Simulation summary

## α-cristobalite SiO₂(101) with 4.9 Q³ silanols/nm², surface O atom (bonded to Si, and to Hf of the adsorbate; 0.4 Å below the adsorbate-free surface's top heavy atom) beside the adsorbed product of the step O-Hf(NEtMe)3* + H → O-Hf(NEtMe)2(NMeCHMe)* + H2 (earlier: Hf(NEtMe)4 binds at O-H and loses NEtMe as HNEtMe), coverage 0.61 per nm²
r2SCAN+rVV10 results
remark: the product may have lower forms
d_O-Si: 1.59 angstrom
O–Hf bond length to the adsorbate: 1.99 angstrom